Simulation summary

We ran DFT-PBEsol on Cs2AuScH6 [Cm] and found that its ⟨dNN⟩ (Sc site, 4-fold coordination) is 1.978 Å. When GaInN6Sc4 [Cm] is calculated with DFT-r2SCAN, the ⟨dNN⟩ (Sc site, 4-fold coordination) is 2.144 Å. When SrSc2O4 [C2/m] is calculated with r2SCAN+D3(BJ), the ⟨dNN⟩ (Sc site, 4-fold coordination) is 2.077 Å.